First-principles data

InGaZnO4 quenched into the amorphous state at 3 K ps⁻¹, In atom (bonded to 6 O; 3.48 Å from the defect) at an O vacancy holding one H (charge -1; as H on metal; the missing O was bonded to 2 In and 1 Zn; nearest metals In at 1.8 Å, In at 1.8 Å, Zn at 2.0 Å, Ga at 3.0 Å and Ga at 3.4 Å) / LAK on r²SCAN geometries (remark: such values missed their lab check, which had only other elements; a learned potential made the glass; metals trap two of the electrons, and in HSE06 such forms are almost never as stable as charge +1) / ¹¹⁵In nuclear quadrupole coupling constant (C_Q) -140 MHz